Computed values

r2SCAN+rVV10 gives the (110) Cl2 F1 Rb1 surface in P4/mmm (t_film = 8.4 Å) an electron affinity χ of 3.64 eV. SevenNet-l3i5 (machine-learned potential) predicts that a neutral Ti vacancy in TiAuAl2 in P4/mmm (32-atom cell, from the pure elements) has a defect formation enthalpy ΔH_f of 1.37 eV. hybrid DFT (HSE06) predicts that Zn substituting for Ge in rutile GeO2 in P42/mnm (1 in 16) (remark: doubtful: the moment doesn't fit the electron count, so bands are partly filled on this k-mesh) has a calculated maximum bandgap in the neighbourhood of the Fermi energy of 2.847 eV, a calculated highest occupied to lowest unoccupied eigenvalue gap of 0.000 eV, a total spin magnetic moment of the cell of 1.75 Bohr magnetons and a maximum site-projected spin moment of 0.206 Bohr magnetons. When undoped GeO2 (rutile, P42/mnm) is measured, the band gap is 4.68 eV. HSEsol gives Nb2Co3Al in P63/mmc a density of states N(E) averaged over approximately E_F ± 0.4 eV of 0.844 states/eV per atom. PBEsol+DMFT predicts that an iron atom occupying a copper lattice site in CuAu-ordered CuInS2 (substituted fraction x = 1/8) has a largest long-lived d-shell local moment in the paramagnetic state of 2.809 Bohr magnetons and a maximum equal-time d-shell moment of 2.875 Bohr magnetons. DFT (r2SCAN) gives C1 N1 Nb1 Ta1 in P3m1 an a-axis lattice constant of 2.999 angstrom and a c lattice constant of 5.731 angstrom. DFT (PBEsol) predicts that the (110) Ti1 W3 surface in Fm-3m (t_film = 8.9 Å) has a surface energy σ of 3.11 J/m2. DFT (r2SCAN) predicts that W substituting for Ti (site 1 of 3) in Ti4Ni3 in R-3 (1 in 16) has an a-axis lattice constant of 11.33 angstrom, a c lattice constant of 5.197 angstrom, an average nearest-neighbor distance at the 14-coordinate dopant site of 2.796 angstrom and a volume change per atom of 0.029 %. hybrid DFT (HSE06) predicts that the (100) Ca1 Cl6 Cs1 Mn1 surface in C2 (t_film = 13.8 Å) has an E_vac − E_VBM of 7.92 eV. hybrid DFT (HSE06) predicts that the (100) Co2 Ga5 Sr1 surface in Immm (t_film = 5.9 Å) has a workfunction of 3.80 eV. HISS gives the (10-10) Ba1 Mn1 P2 Se8 surface in P-3 (t_film = 10.5 Å) a maximum site-projected spin moment of 4.047 Bohr magnetons. EAM (force field) gives Al2 Co1 Ni2 in R-3m a bulk modulus K of 156 GPa. optPBE-vdW predicts that the neutral palladium vacancy (site 5 of 5) in Pd14 Sn1 Ti1 in P4/mmm (calculated in a cell of 32 atoms) has a density of states N(E) averaged over approximately E_F ± 0.4 eV of 0.980 states/eV per atom. r2SCAN+SOC predicts that the (10-10) B1 Ru1 surface in P63/mmc (t_film = 7.4 Å) has a workfunction of 5.05 eV. MS-PBEl predicts that Ba6 Bi1 Ga1 Sb1 in P-6 (remark: doubtful: it includes the strain energy of another functional's geometry) has an energy relative to the composition-weighted average of Ba6GaSb2 and Ba6GaBi2 in their P-62m forms of 0.491 meV per atom. DFT (r2SCAN) gives Ce1 Cr1 S3 in Pnma a magnetic moment of 0.78 μ_B/atom.